{"formula": "zinc-blende GaN", "case": "[001] axis strained uniaxially by +0.75%", "xc": "Tersoff (force field)", "strain energy per atom [meV/atom]": 0.324, "longitudinal stress in uniaxial tension (+) or compression (−) [GPa]": 1.223}
{"formula": "Ge₂PtS₃Se₃", "case": "2D slab, under an in-plane biaxial strain of +1%", "xc": "MACE-MPA-0+D3(BJ) (machine-learned potential)", "strain energy per atom [meV/atom]": 2.276, "mean in-plane stress (σ_xx + σ_yy)/2 (negative in compression) [N/m]": 0.995}
{"formula": "tetragonal Mn₂FeNi", "sg": "P4/mmm, no. 123", "case": "(100) biaxial strain, ε = -1.5%", "xc": "MACE-MPA-0 (machine-learned potential)", "strain energy per atom [meV/atom]": 1.476, "average in-plane stress (tensile positive) [GPa]": -1.220}
{"formula": "Li2CdZnF6", "sg": "R3", "case": "-1.5% biaxial strain in the (11-20) plane", "xc": "SevenNet-l3i5 (machine-learned potential)", "strain energy per atom [meV/atom]": 1.484, "average in-plane stress (tensile positive) [GPa]": -1.373}
{"formula": "CdHgAsI", "sg": "R3m", "case": "+0.75% biaxial strain in the (11-20) plane", "xc": "MACE-MPA-0 (machine-learned potential)", "strain energy per atom [meV/atom]": 0.589, "average in-plane stress (tensile positive) [GPa]": 0.356}
{"formula": "hexagonal LaBr₃", "case": "(0001) biaxial strain, ε = -1.2%", "xc": "CHGNet 0.3.0 (machine-learned potential)", "strain energy per atom [meV/atom]": 0.464, "average in-plane stress (tensile positive) [GPa]": -0.196}
{"formula": "MgSn₂O₃", "case": "2D slab, uniaxially strained by +1% along a shortest lattice vector", "xc": "DFT-LDA", "strain energy per atom [meV/atom]": 0.776, "in-plane uniaxial stress (+ tensile, − compressive) [N/m]": 0.842}
{"formula": "cubic LiCa₂Mg", "sg": "Fm3̄m, no. 225", "case": "(001) biaxial strain, ε = -0.5%", "xc": "PET-OMAD-S (machine-learned potential)", "strain energy per atom [meV/atom]": 0.124, "average in-plane stress (tensile positive) [GPa]": -0.129}
{"formula": "monoclinic HfZrO₄", "sg": "Pc, no. 7", "case": "(010) plane strained biaxially by +2%, remaining dimensions unchanged", "xc": "PET-OMat-S (machine-learned potential)", "strain energy per atom [meV/atom]": 14.05, "average in-plane stress (tensile positive) [GPa]": 9.532}
{"formula": "cubic perovskite BaSnO₃", "case": "(111) biaxial strain, ε = -2%", "xc": "PET-OMAD-S (machine-learned potential)", "strain energy per atom [meV/atom]": 11.03, "average in-plane stress (tensile positive) [GPa]": -6.445}
{"formula": "MgZn3O4", "sg": "P3m1", "case": "+1% uniaxial strain along [0001]", "xc": "GGA-PBEsol", "strain energy per atom [meV/atom]": 0.443, "longitudinal stress in uniaxial tension (+) or compression (−) [GPa]": 1.329}
{"formula": "cubic PbSrTi₂O₆", "sg": "Fm3̄m, no. 225", "case": "[001] axis strained uniaxially by +2%", "xc": "GGA-PBEsol", "strain energy per atom [meV/atom]": 3.629, "longitudinal stress in uniaxial tension (+) or compression (−) [GPa]": 4.944}